First-principles data

optB88-vdW//rev-vdW-DF2 run on PF3(ads) on Rh(100), slab area 1.16 × 10⁻¹⁴ cm² per cell finished: coverage-averaged adsorption energy at 0.9/nm², per adsorbate, negative when stable = -1.85 eV, coverage-averaged adsorption energy at 1.7/nm², per adsorbate, negative when stable = -1.87 eV, coverage-averaged adsorption energy at 2.6/nm², per adsorbate, negative when stable = -1.88 eV, coverage-averaged adsorption energy at 3.4/nm², per adsorbate, negative when stable = -1.89 eV, coverage-averaged adsorption energy at 4.3/nm², per adsorbate, negative when stable = -1.91 eV, coverage-averaged adsorption energy at 5.2/nm², per adsorbate, negative when stable = -1.77 eV